Computed values

At the PET-MAD-S 1.6 (machine-learned potential) level, Zn-site Ga (next to 3 S and 1 Te) in Cd$_2$S$_3$TeZn$_2$ (space group Pm) (1 in 8) shows a substitution energy E$_{sub}$ of 0.96 eV.